First-principles data

Q: What does r2SCAN give for LiGeBiSe3 (space group P3m1)?
A: The CBM effective mass is 0.28 m_0.

Task: estimate the PET-OMat-S (machine-learned potential) result for Ag4Pt4Bi (space group I4/mmm).
Answer: ΔHf 0.0 eV atom⁻¹

Q: What does EAM (force field) give for MgZrNi2 (space group P4/mmm) (ordering with P4/mmm symmetry, 33% of pairs unlike)?
A: The atomic volume is 17 Å³ per atom.

Q: What does HSE06 give for VNiSi (space group P6_3/mmc) (remark: without LO-TO splitting)?
A: The highest-frequency Γ mode without LO–TO splitting is 410 cm-1.

Q: What does r2SCAN give for La3SnN2 (space group I4/mmm) (at 3 gigapascals)?
A: The electronic density of states near the Fermi level (within about 0.2 eV) is 0.489 states/eV per atom.

Q: What does PBEsol give for FeCo4Ga3 (space group P4/mmm)?
A: The electronic density of states near the Fermi level (within about 0.2 eV) is 0.535 states/eV per atom, the degree of spin polarisation around EF is 12.54 % and the maximum spin magnetic moment on a single atom is 2.766 μ_B.

Task: estimate the RPA@r2SCAN result for SbN3 (space group R3).
Answer: ΔHf 1.3 eV atom⁻¹

Q: What does TM give for Ti8C2N3 (space group C2/m) (+1.5% biaxial strain in the (001) plane, other dimensions held)?
A: The electronic density of states near the Fermi level (within about 0.4 eV) is 0.535 states/eV per atom.

Q: What does r2SCAN give for Mg3CdHf4Ni6 (space group Pm) (on the lattice of Mg3CdHf4Pt6)?
A: The mean nearest-neighbor separation is 2.705 Å and the mean first-shell distance ⟨R⟩ for the Ni site is 2.888 Å.

Task: estimate the PBEsol result for Mg3Be2Se2Te3 (space group Imm2).
Answer: atomic volume 26 Å³ per atom

Q: What does v2-sregTM give for AgCu2 (space group Cmcm)?
A: The electronic density of states near the Fermi level (within about 0.2 eV) is 0.307 states/eV per atom.

Task: estimate the GFN1-xTB (tight binding) result for Pb5Sn2Se2Te5 (space group R3m) (at 3 gigapascals).
Answer: atomic volume 27 Å³ per atom

Task: estimate the MGGAC result for CsBrF2 (space group R-3m) (remark: doubtful).
Answer: hole conductivity effective mass (directional harmonic mean) 4.002 m_0

Q: What does evGW0@r2SCAN give for RbPbBi (space group P63mc) (+2% biaxial strain in the (11-20) plane)?
A: The calculated band gap is 0.4 eV.

Q: What does LDA give for ferroelectric lithium niobate (space group R3c) (remark: doubtful)?
A: The CBM effective mass is 1.30 m_0.

Task: estimate the r2SCAN result for Mn5Co6Ga (space group Cmmm).
Answer: frequency of the lowest Γ-point optical mode (negative values denote imaginary frequencies) 141.0 cm-1